DFT results

At the r²SCAN on HSE06 geometries level, Li on Al's site next to a vacancy of N in wurtzite AlN (P63mc) (charge +2, spin 1/2, about Cs symmetry, nucleus: N with 4 Al at 1.87 to 1.90 Å, 2.91 Å from the atom with the most spin) shows a ¹⁴N NQCC of 0.22 MHz and a spin density integrated over the atom's Voronoi cell of 0.045 electrons.
According to r²SCAN on HSE06 geometries, a complex of substitutional cadmium on the gallium site and interstitial gallium (Cd_{Ga}–Ga_{i}) in α-gallium nitride (charge +1, spin 1/2, about Cs symmetry, nucleus: N with 4 Ga at 1.94 to 1.95 Å, 5.01 Å from the atom with the most spin, mean of 2 alike) (remark: this charge is never the stable one) has a ¹⁴N NQCC of 0.22 MHz and a spin density integrated over the atom's Voronoi cell of 0.010 electrons.
According to r²SCAN on HSE06 geometries, a complex of a boron-site vacancy and a hydrogen interstitial (V_{B}–H_{i}) in boron nitride (BN) (F-43m) (charge 0, spin 1, about C3v symmetry, nucleus: N with 1 H at 1.02 Å and 3 B at 1.55 Å, 2.76 Å from the atom with the most spin) has a ¹⁴N NQCC of 0.26 MHz and a spin density integrated over the atom's Voronoi cell of 0.004 electrons.